Calculations on a surface Hf atom (bonded to 6 O, and to O of the adsorbate; 1.2 Å below the adsorbate-free surface's top heavy atom) beside intact adsorbed HCOOH on bare m-HfO2(001) surface (coverage 0.95 × 10¹⁴ cm⁻²) with r²SCAN ΔSCF on r²SCAN+rVV10 geometries (remark: its lab check passed, but had no case like this; the surface is metastable, as it has a lower form; its calibration, in a metal, may not carry over; at best metastable, as a reacted form is lower; a bond of the surface opens; less sure for a transition metal in a compound) yield an EB(Hf 4f7/2) (adsorbate-free surface E_vac = 0, calibrated to one experimental line) of 22.27 eV.